First-principles data

Formula; Space group; Functional; Density of states at the Fermi level [per eV per atom]
Al₅NiZr₂; Pbam; r2SCAN; 0.33
ordered Zr₀.₇₅Ti₀.₂₅As₀.₅P₀.₅; P3m1; r2SCAN; 0.31